Computed values

At the r2SCAN's bands with HSE06's correction to the gap (with spin-orbit coupling) level, sulvanite-type Cu₃VTe₄ (temperature: 300, doping: 20) shows a theoretical CBM − VBM energy difference with spin-orbit interaction (negative for overlap) of 1.07 eV.
At the an optimally tuned hybrid (PBE-based) level, Ag₂BiO₃ (Pnn2) shows a tuned amount of Fock exchange in the short range of 14.8 % and a spread of the WF selected for tuning of 1.20 Å².
At the r2SCAN level, Pr₄Te₃I (I4/mmm) shows a ΔEf of -1.49 eV/atom.
According to r2SCAN, the (110) surface of Ca₃ZnO (Pm-3m) has an E_surf of 0.73 J m-2.
According to r2SCAN, SrRu2O8 (R-3) has a density ρ of 3.97 g/cm3, an energy relative to competing phases of 84 meV per atom, an E_coh of 4.66 eV/atom and a total density of states (TDOS) at EF of 0.57 per eV per atom.
At the r2SCAN level, LuMoO₄ (P2/c) shows a ΔEf of -2.89 eV/atom.
At the r2SCAN+rVV10 level, K2CdTe2 (Ibam) shows a density ρ of 3.96 g/cm3 and an E_coh of 2.66 eV/atom.
At the the study of a defect in DD-RSH-CAM (with r2SCAN's lattice and size correction) level, the carbon interstitial (Cᵢ) in Mg₃ZnO₄ (Cm) shows a DD-RSH-CAM donor ionization energy of 2.05 eV, a DD-RSH-CAM acceptor ionisation energy of the defect, measured from the valence band edge of 6.03 eV and a DD-RSH-CAM depth of the defect's deepest level from the nearer band edge of 2.95 eV.
According to r2SCAN, thortveitite-type Sc₂Ge₂O₇ has a bulk elastic modulus of 155 GPa.
According to r2SCAN, Pt3Cr(SO4)4 (P-1) has a ΔEf of -1.12 eV/atom.
According to r2SCAN, HgCdO2 (C2/m) has a density ρ of 8.82 g/cm3, an energy relative to competing phases of -17 meV per atom and an E_coh of 2.64 eV/atom.
According to HSE06, Ca₂Zr₃O₈ (C2/m) has an atomic volume of 14.3 A^3/atom.